PBEsol run on C2MoSi in P-4m2, tetragonal, Nb_Mo center, 1 of 8 replaced finished: density of states within about 0.4 eV of the Fermi level = 0.626 states/eV per atom
PBEsol run on InBP2 in R3m, Sn substituting for In, 1 in 7 finished: density of states within about 0.4 eV of the Fermi level = 0.181 states/eV per atom
PBE run on ilmenite-type CoMnO3 (remark: not the ground state) finished: density of states within about 0.4 eV of the Fermi level = 0.553 states/eV per atom, spin polarisation near the Fermi level = -58.30 %, largest spin moment on one atom = 2.824 μB
PBEsol run on GeSb2Se4 in R-3m, rhombohedral, neutral V_Ge center, simulation box of 28 atoms finished: density of states within about 0.4 eV of the Fermi level = 0.380 states/eV per atom
PBEsol run on Ni2PdSb4 in C2/m, monoclinic finished: density of states within about 0.4 eV of the Fermi level = 0.516 states/eV per atom, energy of mixing from Ni3Sb4 and Pd3Sb4 in the C2/m structure = 7.577 meV/atom
r2SCAN run on Si3Sn in C2/m, monoclinic, As_Sn center, 1 of 8 replaced finished: density of states within about 0.4 eV of the Fermi level = 0.179 states/eV per atom
r2SCAN run on C11b CuHf2, neutral V_Cu center, simulation box of 27 atoms finished: density of states within about 0.4 eV of the Fermi level = 0.550 states/eV per atom
revPBE run on Hf2ZrTi3H6 in Pm finished: density of states within about 0.4 eV of the Fermi level = 0.589 states/eV per atom